Calculated properties

- the reaction MoO2Br2(g) + 3/2 HCHO(g) → Mo(s) + 3/2 CO2(g) + 2 HBr(g) + 1/2 H2O(g): ωB97M(2) with measured sublimation enthalpies (remark: the same calculation in ωB97M-V missed its lab check) reaction enthalpy at 298 K -0.67 eV
- reaction Ir(CH2CHCHCH2)Cp(g) + 18 HCOOH(g) → Ir(s) + 27 CO(g) + 29/2 H2(g) + 9 H2O(g): CCSD(T) with measured sublimation enthalpies reaction enthalpy at 298 K 13.68 eV
- the reaction RuCp2(g) + CH3OH(g) → Ru(s) + 2 CpH(g) + HCHO(g): CCSD(T) with measured sublimation enthalpies reaction enthalpy at 298 K 1.45 eV
- the reaction Rh(C2H4)2(acac)(g) + 3 H2O(g) → Rh(s) + 2 C2H4(g) + 5 CO(g) + 13/2 H2(g), acac: acetylacetonate: CCSD(T) with measured sublimation enthalpies reaction enthalpy at 298 K 5.42 eV